1. gaseous Y(phen)(acac)3, from the crystal with space group P21/c, 4 formula units per primitive cell, hypothetical packing copied from the Er analogue: rev-vdW-DF2 molecular dipole moment 6.27 D, ⟨Y–O⟩ 2.312 angstrom, ⟨Y–N⟩ 2.583 angstrom
2. pristine (1-102) facet of α-phase Al2O3, surface Al atom (bonded to 5 O, and to O of the adsorbate; 0.1 Å below the adsorbate-free surface's top heavy atom; one of 2 alike) beside intact adsorbed acetic acid, coverage 0.82 per nm²: HSE06 ΔSCF on r2SCAN+rVV10 geometries (remark: its calibration, in a metal, may not carry over; at best metastable, as a reacted form is lower) Al 2p3/2 binding energy (referenced to the vacuum level of the adsorbate-free surface, calibrated to one measured line) 79.07 eV
3. amorphous Ga-Zn oxide (Ga:Zn = 1:5), O vacancy holding one H (charge 0; as H on metal; the missing O was bonded to 1 Ga and 3 Zn; nearest metals Zn at 1.6 Å, Ga at 1.9 Å, Zn at 2.3 Å, Zn at 2.3 Å and Ga at 3.2 Å): r²SCAN (remark: not checked against measurements; a learned potential made the glass; it may ionize in a larger cell; this form is never the stable one in HSE06) rms width of the whole ESR spectrum from In, Ga and H hyperfine coupling 103.3 mT, standard deviation of the complete electron paramagnetic resonance line shape from hyperfine coupling to all indium, gallium and hydrogen nuclei but the single largest contributor 4.2 mT, spin delocalization (participation ratio, fraction of the ~150-atom cell) 0.040
4. B on Si's site near the interface of SiO2 on Si(001), 0.6 Å into the Si from interface 1: HISS (remark: one site in one model; shallow levels aren't counted) preferred charge state for a Fermi level at the Si valence-band edge 0.00 e, thermodynamically stable charge state for EF at the Si CBM -1 e
5. a-GaZnO (Ga:Zn = 1:1), O atom (neighbours Ga at 1.84 Å (which has 3 O), Ga at 1.87 Å (4 O), Zn at 2.09 Å (4 O); 2.07 Å from the defect) at an O vacancy holding one H (charge +1; as H on metal; the missing O was bonded to 2 Ga and 1 Zn; nearest metals Ga at 1.5 Å, Ga at 2.1 Å, Zn at 2.3 Å, Ga at 3.3 Å and Ga at 3.4 Å): HSE06 ΔSCF on r2SCAN geometries (remark: not checked against measurements; a learned potential made the glass; without the cell's charged background, about 0.2 eV higher per unit of positive charge) XPS chemical shift ΔEb of the O 1s level relative to its mean in the defect-free film 0.08 eV
6. interstitial Au in amorphous La2O3, charge +1, mean over cells: PBEsol on r2SCAN geometries (remark: not checked against measurements; a learned potential made the glass) migration barrier over 10 Å from the lowest-energy site 2.58 eV
7. hydroxyl-terminated monoclinic HfO2(-111) with 2.3 terminal and 2.3 bridged OH per nm², band of the Hf-O stretch of OH bonded to Hf (mixed with the torsion of OH bonded to Hf; one mode per cell) at the reacting site before the step O-H* + AlMe3 → O-AlMe2* + CH4, 1.3 nm² cell: rev-vdW-DF2 mean bond distance of the stretching bonds 2.050 angstrom
8. rutile GeO2 (space group P42/mnm), Sc on Ge's site, charge 0, spin 1/2, about Cs symmetry, nucleus: O with 3 Ge at 1.87 to 1.92 Å, 2.55 Å from the atom with the most spin, mean of 2 alike: PBEsol on HSE06 geometries Fermi contact hyperfine coupling a_iso of ¹⁷O -1.57 MHz, ¹⁷O anisotropic hfi parameter (A∥ − a)/2 -6.56 MHz, ¹⁷O quadrupolar coupling constant CQ 7.16 MHz, atomic spin population (Voronoi partitioning) 0.038 electrons
9. reaction Mo(PhEt)2* + O* → Mo(PhEt)* + cyclo[C(CH2CH3)(O)CHCHCHCHCH]* on Mo(110), PhEt: ethylbenzene: harmonic transition-state theory on r2SCAN+rVV10//rev-vdW-DF2 (remark: the same calculation in rev-vdW-DF2 missed its lab check on barriers; an adsorbate's ring lies on the surface, and has nearly left its metal; the path may rise further; only an estimate, as no saddle converged) log10 of the reverse rate coefficient in s⁻¹ per surface site at 300 °C, for unit coverages of the reacting species -14.8
10. NiCl2 (10-14) with one NiCl2 unit added, reaction Ni* + 2 Cl* + 2 NMe3(g) → NiCl2(NMe3)2(g) at the added Ni atom (originally bonded to 4 Cl), 1.44 nm² cell: HSE06-D3(BJ)//r2SCAN+rVV10 (remark: not checked against measurements) ΔE_overall per atom removed -1.09 eV
11. bare Al(111) surface, C atom (bonded to O and Co; one of 2 alike) of intact adsorbed CoCp(CO)2, coverage 0.91 per nm²: r2SCAN ΔSCF on r2SCAN+rVV10 geometries (remark: not checked against measurements; partly dissociated, with a bond stretched by over 18%) C 1s binding energy plus the adsorbate-free surface's work function, minus the 1s binding energy of C bonded to O and Co in gas-phase CoCp(CO)2 -2.60 eV, initial-state part of the C 1s shift (relative to C bonded to O and Co in gaseous CoCp(CO)2, after adding the adsorbate-free surface's work function) 0.01 eV, final-state (screening) part of the C 1s shift (relative to C bonded to O and Co in gaseous CoCp(CO)2, after adding the adsorbate-free surface's work function) -2.61 eV
12. gaseous ScH(iPr)2, name: hydridodiisopropylscandium: binary-encounter-Bethe (BEB) theory on G0W0 levels//ωB97X-D3(BJ) (remark: not checked against measurements) total cross section for ionization by electron impact at 8 eV 0.0728 Å², total cross section for ionization by electron impact at 10 eV 1.23 Å², total cross section for ionization by electron impact at 12 eV 2.49 Å², total cross section for ionization by electron impact at 15 eV 5.02 Å², total cross section for ionization by electron impact at 20 eV 10.3 Å², total cross section for ionization by electron impact at 30 eV 17.5 Å²
13. anatase TiO2 (space group I4_1/amd, no. 141), substitutional Ge on the Ti site (Ge_Ti): DD-RSH-CAM (remark: a further charge may be stable) most positive stable charge state 1 e
14. the reaction Ir(EtCp)(chd)* → Ir(EtCp)* + chd* on Ir(111) precovered with 3.7 NH per nm², 1.61 nm² cell, chd: 1,3-cyclohexadiene: harmonic transition-state theory on r2SCAN+rVV10//rev-vdW-DF2 (remark: the same calculation in rev-vdW-DF2 missed its lab check on clean surfaces' barriers; the layer has a lower arrangement that the search missed; the search may have missed a lower arrangement of the layer; DFT didn't follow the whole path; may be too fast, as any rise to the separated fragments isn't counted) log10(k1/s⁻¹), forward step, T = 200 °C -3.3, log10(k1/s⁻¹), forward step, T = 300 °C -0.3, log10(k1/s⁻¹), forward step, T = 400 °C 1.8, log10 γ (reaction probability per gas-phase collision with the surface, no blocking by the layer, 300 °C) -8.4
15. gas-phase dissociative electron attachment e⁻ + Hf(CF3)(NMe2)3 → Hf(CF3)(NMe2)2⁻ + NMe2: ωB97M-V//ωB97X-D3(BJ) (remark: not checked against measurements) thermochemical onset at 0 K 3.86 eV
16. Ge(001)-(2×1):H surface (termination intact outside the sites involved), band of the symmetric Ge-H stretch of GeH3 bonded to Ge (2 modes per cell) at the reacting site after the step Ge2H6(g) → GeH3* + GeH3* (at the two atoms of one dimer (bare Ge and bare Ge)), 2.6 nm² cell: rev-vdW-DF2 (remark: the product may have lower forms) intensity-weighted centroid of the harmonic frequencies 2036 cm⁻¹
17. polar orthorhombic (Pca21) Hf0.5Zr0.5O2 with Tm on 12.5% of the cation sites and compensating vacancies on 3.12% of the O sites, stress-free, one quasi-random Hf14Zr14Tm4O62 cell, single domain, axis 1 the long one and 3 along the polarization as counted from fluorite: DFT-LDA (remark: not checked against measurements) C11 355 GPa, C22 397 GPa, C33 399 GPa, C23 143 GPa, C13 133 GPa, C12 161 GPa
18. reaction Pt(MeCp)(CH3)3* → Pt(MeCp)(CH3)2* + CH3* on Pt(111): harmonic transition-state theory on optB88-vdW//rev-vdW-DF2 (remark: the same calculation in rev-vdW-DF2 missed its lab check on barriers; an adsorbate's ring lies on the surface, and has nearly left its metal; only an estimate, as no saddle converged) log10 of the reverse rate coefficient in s⁻¹ per surface site at 300 °C, for unit coverages of the reacting species -9.9
19. interstitial Ir in amorphous TiO2, charge +1, mean over cells' lowest sites: r²SCAN (remark: a learned potential made the glass) q_Bader(Ir) 0.73 e, net spin moment 0.0 Bohr magnetons
20. reaction Al(CH3CH(CH2)CH3)2(iPr-amd)* → Al(CH3CH(CH2)CH3)(iPr-amd)* + CH3CH(CH2)CH3* on Al-terminated NiAl(100), iPr-amd: N,N'-diisopropylacetamidinate: harmonic transition-state theory on rev-vdW-DF2 (remark: this method missed its lab check on barriers) log10(k1/s⁻¹), forward step, T = 200 °C 7.4, log10(k1/s⁻¹), forward step, T = 300 °C 8.4, log10(k1/s⁻¹), forward step, T = 400 °C 9.0, log10 of the reverse rate coefficient in s⁻¹ per surface site at 300 °C, for unit coverages of the reacting species -4.7, reactive sticking coefficient at 300 °C (log10) 0.0
21. hexagonal La2O3 (space group P-3m1), Co on La's site, net spin 5 μB at charge +3 and 6 μB at charge +2: HISS (remark: the same atoms are lower as another defect; may be a broken-symmetry spin state; the spin is unsure; such values missed their lab check) photon energy of vertical emission on electron capture at charge +3, if radiative 3.61 eV
22. O out-diffusion at Si-terminated ZrSi2(021), axes c < a < b, the most weakly bound atom of an adsorbed layer of 4.9 O atoms/nm² (3 per cell), with the others left on the surface, from its most stable site 2.58 to 5.16 Å deep to that up to 2.58 Å deep: RPBE on rescaled rev-vdW-DF2 geometries (remark: not checked against measurements) overall classical barrier height (ZPE excluded) 0.51 eV
23. a shorted capacitor of polar (Pca21) ZrO2 (001) between Mo(110) electrodes, 8 cation planes thick, bcc Mo strained to fit the film, abrupt single-domain model, polarization counted from cubic fluorite, with 1/2 H added for each outermost cation at its top interface, at the top electrode: PBEsol on r2SCAN+rVV10 geometries (remark: the same calculation in r2SCAN+rVV10 missed its lab check; includes any change in the interface's bonding) ferroelectric modulation of the electron barrier height (polarisation away from minus towards the electrode) 0.21 eV
24. homogeneous gas reaction in which BCl(CH3)2 and Al(CH3)3 swap ligands to yield B(CH3)3 and Al(CH3)2Cl: transition-state theory with Eckart tunneling on CCSD(T)//ωB97X-D3(BJ) (remark: not checked against measurements; overstated, as the saddle lies below the reactants) log10(k∞/cm³ molecule⁻¹ s⁻¹) at 100 °C -13.6, log10(k∞/cm³ molecule⁻¹ s⁻¹) at 200 °C -13.9, log10(k∞/cm³ molecule⁻¹ s⁻¹) at 300 °C -14.1, log10(k∞/cm³ molecule⁻¹ s⁻¹) at 400 °C -14.1